Calculated properties

With MGGAC, we obtain for a neutral rhodium vacancy (V_Rh) in intermetallic CaMg8Rh4 (C2/m) (26-atom cell) a density of states within about 0.4 eV of the Fermi level of 0.447 states/eV per atom.
With GFN1-xTB (tight binding), we obtain for SnSi2Ge3C2 (Pmm2) a density of states within about 0.4 eV of the Fermi level of 0.333 states/eV per atom.
Calculations on Cu2FeSnS4 (P-42m) with optPBE-vdW yield a density of states within about 0.4 eV of the Fermi level of 0.385 states/eV per atom and a largest spin moment on one atom of 3.036 μB.
Calculations on the nickel aluminum phosphide Ni2AlP (P2_1/c) with vdW-DF3-opt1 yield a density of states within about 0.4 eV of the Fermi level of 0.315 states/eV per atom.
Calculations on Cs substituting for Ba (12-fold site) in Ba3Ti4O9 (R-3m) (1 in 6) with SCAN yield a density of states within about 0.4 eV of the Fermi level of 0.275 states/eV per atom, a spin polarisation near the Fermi level of 72.90 %, a net spin moment of the cell of 6.993 μB and a largest spin moment on one atom of 0.819 μB.
With HISS, we obtain for a gallium-for-gold substitution (Ga_Au) in vanadium gold carbide V4AuC3 (P6_3/mmc) (25% Ga) a density of states within about 0.4 eV of the Fermi level of 0.354 states/eV per atom.
With r2SCAN+rVV10, we obtain for MgTi2Ir2Co2Al (P-4m2) a density of states within about 0.4 eV of the Fermi level of 0.312 states/eV per atom, a spin polarisation near the Fermi level of 63.19 % and a largest spin moment on one atom of 1.115 μB.
Calculations on the barium indium rhenium oxide Ba2InReO6 (Fm-3m) with r²SCAN yield a density of states within about 0.4 eV of the Fermi level of 0.328 states/eV per atom, a spin polarisation near the Fermi level of 99.99 % and a largest spin moment on one atom of 1.124 μB.
With HSE06+D3(BJ), we obtain for PtTe (R-3m) a density of states within about 0.4 eV of the Fermi level of 0.367 states/eV per atom.
With HSE, we obtain for a niobium-for-molybdenum substitution (Nb_Mo) in iridium molybdenum oxide IrMoO5 (Amm2) (1 in 4) (remark: doubtful: the average over energy may be far from the value at the Fermi level itself, and can even change the other way) a density of states within about 0.4 eV of the Fermi level of 0.194 states/eV per atom.
Calculations on intermetallic Co3Pd (I4/mmm) with DFT-LDA yield a density of states within about 0.4 eV of the Fermi level of 1.206 states/eV per atom, a spin polarisation near the Fermi level of -65.53 % and a largest spin moment on one atom of 1.699 μB.
Calculations on the tantalum tungsten molybdenum nitride TaWMo2N4 (P-3m1) with HSE yield a density of states within about 0.4 eV of the Fermi level of 0.290 states/eV per atom.
Calculations on a tin-for-titanium substitution (Sn_Ti) (site 1 of 2) in hafnium titanium niobium nitride HfTi2NbN4 (P4mm) (1 in 8) with rev-vdW-DF2 yield a density of states within about 0.4 eV of the Fermi level of 0.398 states/eV per atom.
With GGA-PBEsol, we obtain for a lanthanum-for-titanium substitution (La_Ti) (6-fold site) in Ti3C2Si (P6_3/mmc) (5.56% La) a density of states within about 0.4 eV of the Fermi level of 0.313 states/eV per atom.
With r2SCAN+rVV10, we obtain for Mg5Sc3 (Cmmm) a density of states within about 0.4 eV of the Fermi level of 0.793 states/eV per atom.
Calculations on a neutral antimony vacancy (V_Sb) (site 3 of 7) in Ti4GeSb7 (Pm) (24-atom cell) with GGA-PBEsol yield a density of states within about 0.4 eV of the Fermi level of 0.559 states/eV per atom.
Calculations on a neutral Al vacancy (11-fold site) in TiPtAl5 (P4/mmm) (28-atom cell) with vdW-DF-cx yield a density of states within about 0.4 eV of the Fermi level of 0.461 states/eV per atom.
With HSE03, we obtain for neutral copper on the rhodium site (Cu_Rh) (site 1 of 2) in intermetallic Rh3Cu (I4/mmm) (32-atom cell) a density of states within about 0.4 eV of the Fermi level of 0.849 states/eV per atom.
With optB88-vdW, we obtain for Sb substituting for Se (site 2 of 3) in TaWSSe3 (P-3m1) (1 in 18) a density of states within about 0.4 eV of the Fermi level of 0.372 states/eV per atom.
Calculations on intermetallic Zr12AgAl3 (P4/mmm) with r²SCAN yield a density of states within about 0.4 eV of the Fermi level of 0.881 states/eV per atom.
With HSE, we obtain for a neutral carbon interstitial defect (C_i) in magnesium iridium aluminum boride Mg2Ir5AlB2 (P4/mbm) (40-atom cell) a density of states within about 0.4 eV of the Fermi level of 0.169 states/eV per atom.
With r2SCAN-L, we obtain for the titanium vanadium molybdenum nitride TiVMo2N4 (P-6m2) a density of states within about 0.4 eV of the Fermi level of 0.409 states/eV per atom.
With DFT-LDA, we obtain for a neutral silicon vacancy (V_Si) (site 1 of 3) in calcium rhodium platinum silicide Ca2RhPt3Si4 (P-4m2) (40-atom cell) a density of states within about 0.4 eV of the Fermi level of 0.449 states/eV per atom.
With HISS, we obtain for Hf substituting for Y in MgY2Rh4P3 (C222) (1 in 6) a density of states within about 0.4 eV of the Fermi level of 0.264 states/eV per atom.
Calculations on a lead-for-aluminum substitution (Pb_Al) in zirconium aluminum carbide Zr6AlC4 (P2_1/m) (1 in 4) with GGA-PBEsol yield a density of states within about 0.4 eV of the Fermi level of 0.351 states/eV per atom.
Calculations on Ca2Pd3AgSb4 (C222) with GGA-PBEsol yield a density of states within about 0.4 eV of the Fermi level of 0.388 states/eV per atom.
With r²SCAN, we obtain for the gold indium antimonide AuInSb (P3m1) a density of states within about 0.4 eV of the Fermi level of 0.492 states/eV per atom.
With rVV10, we obtain for a neutral germanium vacancy (V_Ge) (5-fold site) in strontium magnesium germanide SrMg4Ge3 (P4/mmm) (32-atom cell) (remark: doubtful: the average over energy may be far from the value at the Fermi level itself, and can even change the other way) a density of states within about 0.4 eV of the Fermi level of 0.224 states/eV per atom.
With GGA-PBEsol, we obtain for the hafnium niobium molybdenum nitride Hf3NbMo2N6 (R3) a density of states within about 0.4 eV of the Fermi level of 0.270 states/eV per atom.
Calculations on a neutral rhodium vacancy (V_Rh) in intermetallic Ti5Rh3 (P6_3/mcm) (32-atom cell) with HSE yield a density of states within about 0.4 eV of the Fermi level of 0.802 states/eV per atom.
Calculations on a neutral hydrogen interstitial defect (H_i) in uranium nickel arsenide UNiAs2 (P4/nmm) (32-atom cell) with DFT-LDA yield a density of states within about 0.4 eV of the Fermi level of 1.564 states/eV per atom, a spin polarisation near the Fermi level of 2.39 %, a net spin moment of the cell of 0.381 μB and a largest spin moment on one atom of 1.403 μB.
With GGA-PBEsol, we obtain for a neutral germanium vacancy (V_Ge) (site 1 of 6) in tin germanide Sn4Ge3 (P1) (28-atom cell) (remark: doubtful: a label or description may not fit the structure that was computed) a density of states within about 0.4 eV of the Fermi level of 0.295 states/eV per atom.